Hf4ZnGa intermetallic in No. 124, (101) surface, t_film = 6.1 Å
functional: rev-vdW-DF2
remark: doubtful: it includes the strain energy of another functional's geometry
γ_surf: 2.02 J/m2